We ran r²SCAN on delafossite CoPdO2 (space group R-3m, No. 166) and found that its plasmonic figure of merit −ε′/ε″ at 633 nm is 0.00, its reflectivity at 633 nm is 38 %, its reflectance difference between polarizations at 633 nm is 7 points, its mean interband contribution to Im ε between 800 and 2500 nm is 6.1, its ⟨σ_abs⟩/V over the 700–1350 nm band for a small sphere in H₂O is 7.8 μm² per μm³ and its ⟨σ_abs⟩/V over the 400–700 nm band for a small sphere in H₂O is 16.2 μm² per μm³.

We ran r²SCAN on pyrochlore Bi2Ir2O7 and found that its plasmonic figure of merit −ε′/ε″ at 633 nm is 0.00, its reflectance difference between polarizations at 633 nm is 0 points, its mean interband contribution to Im ε between 800 and 2500 nm is 7.6, its ⟨σ_abs⟩/V over the 700–1350 nm band for a small sphere in H₂O is 17.56 μm² per μm³ and its ⟨σ_abs⟩/V over the 400–700 nm band for a small sphere in H₂O is 5.7 μm² per μm³.